DFT results

HSE06 hybrid DFT predicts that a (101)-oriented surface of CuSO4 (P-42c) (7.9 Å film) has a net magnetic moment of 0.17 μB/atom.
r2SCAN meta-GGA predicts that a (010)-cut slab of Mn2Ag2AlS6 (about 10 Å thick (on the ordered crystal's own axes)) has a net magnetic moment of 0.64 μB/atom.
r2SCAN meta-GGA predicts that orthorhombic GdInO3 has a net magnetic moment of 1.40 μB/atom.
DFT (PBEsol) predicts that the (11-20) surface of Cr2TaNbC4 (R-3m) (4.6 Å film) has a net magnetic moment of 0.09 μB/atom.
PBEsol+SOC predicts that Eu2PBr (R-3m) has a net magnetic moment of 3.44 μB/atom.
PBEsol+U predicts that a (010) film of Zr2O (about 8 Å thick, with Ti for the outermost Zr) has a net magnetic moment of 0.44 μB/atom.
DFT (PBEsol) predicts that a (10-10)-oriented surface of FeCo5 (P-62m) (11.1 Å film) has a net magnetic moment of 1.78 μB/atom.
r2SCAN meta-GGA predicts that a (110)-oriented surface of DyS (Fm-3m) (3.9 Å film) (remark: not the ground state) has a net magnetic moment of 2.21 μB/atom.